Simulation summary

an independent-particle absorption spectrum (r2SCAN+rVV10, shifted to G0W0's gap) predicts that NaSnTeI [P4/nmm] has an absorption coefficient at 1064 nm of 10.96 per μm, a birefringence at 1064 nm of 2.396, a refractive index at 1064 nm of 5.15 and a calculated height of the onset of absorption above the band gap of 0.00 eV.
an independent-particle absorption spectrum (r2SCAN+rVV10, shifted to G0W0's gap) gives β-TeI an absorption coefficient at 1064 nm of 0.00 per μm, a birefringence at 1064 nm of 0.595, a refractive index at 1064 nm of 3.61 and a calculated height of the onset of absorption above the band gap of 0.40 eV.